Computed values

| compound | symmetry | theory | bulk modulus K [GPa] |
|---|---|---|---|
| tetragonal Co2EuSi2 | I4/mmm | r²SCAN | 113 |
| trigonal PtTi2Se6 | P-31m | rev-vdW-DF2 | 34 |
| Y6AsBi3Sb2 | C2 | SevenNet-l3i5 (machine-learned potential) | 57 |
| triclinic Ni4PtPd3Fe6 | P1 | MACE-MPA-0 (machine-learned potential) | 171 |
| monoclinic Sn2Ni4Sr4Si5Ge | Cm | SevenNet-0 (machine-learned potential) | 70 |
| triclinic CaAsP2 | P-1 | GGA-PBEsol | 55 |
| orthorhombic Zn3CdSeS2Te | Imm2 | PET-OMat-S (machine-learned potential) | 53 |
| hexagonal Ga3MnY2 | P63/mmc | PET-OMat-S (machine-learned potential) | 69 |
| orthorhombic CrW3B4 | Imm2 | GGA-PBEsol | 349 |
| trigonal Zr4TiHf3O4 | P3m1 | GGA-PBEsol | 181 |
| trigonal LiCsTeCl6 | P312 | GGA-PBEsol | 14 |
| tetragonal Zn5Au2Co | I4/mmm | GGA-PBEsol | 140 |
| tetragonal Bi2CdSrK2 | P-4m2 | GGA-PBEsol | 19 |
| CoMnVS4 | Cm | GGA-PBEsol | 130 |
| La2Pd2Zn | C2/m | GGA-PBEsol | 85 |
| trigonal BiCoRbCl6 | P312 | SevenNet-0 (machine-learned potential) | 19 |